- RbMgH3 (Pm-3m), Ba substituting for Rb, 1 in 8: PBEsol calculated widest gap in the density of states around EF 2.071 eV, calculated energy gap between occupied and unoccupied states 0.000 eV
- cubic perovskite potassium zinc trifluoride (Pm3̄m, No. 221): HSE03 calculated widest gap in the density of states around EF 5.877 eV, calculated energy gap between occupied and unoccupied states 5.877 eV
- 2H-molybdenum(IV) selenide: HSE06 calculated widest gap in the density of states around EF 1.227 eV, calculated energy gap between occupied and unoccupied states 1.227 eV; vs measured: band gap 1.1 eV (2H, indirect, bulk)
- Y₃Sc₂Al₂N₇ (R3m, No. 160), sulfur-on-nitrogen substitution (site 2 of 7), 1 in 21: HSE06 calculated widest gap in the density of states around EF 1.137 eV, calculated energy gap between occupied and unoccupied states 0.000 eV
- Ta₂NbVO₁₀ (Pm, No. 6): HSE06+D3(BJ) calculated widest gap in the density of states around EF 2.813 eV, calculated energy gap between occupied and unoccupied states 2.813 eV
- Hf₃Si₃N₈ (R3, No. 146), neutral silicon on the hafnium site, 28-atom cell: HSE06@PBE calculated widest gap in the density of states around EF 3.752 eV, calculated energy gap between occupied and unoccupied states 3.752 eV
- tungsten(IV) sulfide (P6₃/mmc, No. 194), phosphorus-on-sulfur substitution, 1 in 16: PBEsol calculated widest gap in the density of states around EF 0.549 eV, calculated energy gap between occupied and unoccupied states 0.000 eV; vs measured: undoped WS2 (P63/mmc): band gap 1.4 eV (bulk, indirect)
- Mg2PCl (P-6m2), O substituting for Cl, 1 in 8: HSE06 calculated widest gap in the density of states around EF 2.171 eV, calculated energy gap between occupied and unoccupied states 0.000 eV